We ran r²SCAN shifted to the HSE06 gap with spin–orbit coupling on Sr₂PbBiP (P2₁/m) and found that its RI (long-wavelength limit) is 4.45, its electronic contribution to the dielectric constant is 19.8, its real part of the complex refractive index at 589 nm is 2.88, its static electronic birefringence is 2.548, its birefringence (λ = 589 nm) is 2.127 and its direct absorption onset at α = 1 μm⁻¹ is 0.45 eV.
When Co₂TaTe₃ (P2₁/m) is calculated with r²SCAN+rVV10, the g(E_F) is 0.25 per eV per atom.
We ran HSE06 on C₁₁H₁₇Br₂InN₄OS (P1̄) and found that its theoretical bandgap energy is 2.7 eV.
We ran r2SCAN on FeNi12In3 (P4/mmm) and found that its ω_p is 3.96 eV, its v_F,rms is 3.60 ×10⁵ m/s, its electrical resistivity times electron MFP is 14.2 ×10⁻¹⁶ Ω m², its min. plasma freq. is 3.34 eV, its maximum plasma energy ħω_p is 4.24 eV and its product of bulk resistivity and mean free path (ρ_0λ) along the optimal axis is 12.2 ×10⁻¹⁶ Ω m².
We ran r2SCAN on Rb₆O(PO₄)Cl (F4̄3m) and found that its theoretical smallest valence-to-conduction band separation at the same k-point is 2.25 eV.
When C₈H₈BiCl₃N₄ (P1̄) is calculated with r²SCAN+rVV10, the K/G is 2.53, the speed of sound (longitudinal) is 3.03 km s⁻¹, the v_t is 1.54 km s⁻¹, the mean sound velocity v_m is 1.73 km s⁻¹, the characteristic Debye temperature Θ is 220 K and the minimum lattice contribution to the thermal conductivity is 0.62 W/(m K).
We ran GW (G₀W₀@r²SCAN) on La2MgMnO6 (R-3) and found that its theoretical bandgap energy is 4.3 eV.
When gamma2-AuZn₃ is calculated with r2SCAN (remark: metallic, and in good metals electrons carry most of the heat), the K/G is 3.97, the speed of sound (longitudinal) is 3.80 km s⁻¹, the v_t is 1.65 km s⁻¹, the mean sound velocity v_m is 1.87 km s⁻¹, the characteristic Debye temperature Θ is 225 K and the minimum lattice contribution to the thermal conductivity is 0.65 W/(m K).
We ran r2SCAN on Ti₄Al₂ON (P3̄m1) and found that its modulus of elasticity in shear is 116 GPa, its E-modulus is 283 GPa, its Poisson ratio (ν) is 0.22, its density is 4.41 g/cm3, its bulk modulus under hydrostatic loading is 167 GPa and its universal elastic anisotropy index is 0.08.
We ran r2SCAN on Mg₂Ir₄In₂B (I4/mmm) and found that its magnesium electric field gradient (V_zz) is -1.01 ×10²¹ V/m², its η of the EFG at Mg is 0.00, its Mg quadrupolar coupling constant C_Q (absolute value) is 4.84 MHz, its max. NQR freq. (Mg) is 1.45 MHz, its indium electric field gradient (V_zz) is -5.45 ×10²¹ V/m² and its η of the EFG at In is 0.00.
When Sc₃MgCu₈ (P3m1) is calculated with r2SCAN, the d_NN(Cu–Cu) is 2.46 Å, the Sc–Cu nearest-neighbor distance is 2.84 Å and the Mg–Cu nearest-neighbor distance is 2.85 Å.
When Mn₂VS₄ (P1̄) is calculated with r2SCAN, the elastic constant C24 is 4.7 GPa, the elastic constant C25 is 3.1 GPa, the elastic constant C26 is -7.4 GPa, the elastic constant C34 is -5.8 GPa, the elastic constant C35 is 12.5 GPa and the elastic constant C36 is -4.4 GPa.